Calculations on the reaction WOCl4(g) + 2 Zn(C2H5)2(g) → W(s) + 2 ZnCl2(g) + 3/2 C2H4(g) + 2 C2H6(g) + CO(g) + H2(g) with r2SCAN+rVV10//rev-vdW-DF2 (remark: this method missed its lab check, putting depositions too far uphill) yield an E_elec(products) − E_elec(reactants) of -0.09 eV, a Gibbs reaction energy at 200 °C, all gases at 1 bar each of -3.16 eV, a Gibbs reaction energy at 300 °C, all gases at 1 bar each of -3.74 eV and a Gibbs reaction energy at 400 °C, all gases at 1 bar each of -4.30 eV.